Computed values

Compound & Symmetry & Functional & Result \\
\hline
monoclinic Pb2CrO4(TeO3) & P21/c & r2SCAN meta-GGA & electron effective mass m* 19.00 m₀ \\
trigonal La6CoGe2S14 & P3 & r²SCAN shifted to the HSE06 gap & refractive index at 589 nm (E ⊥ c) 2.51; index of refraction along c at a wavelength of 589 nm 2.50 \\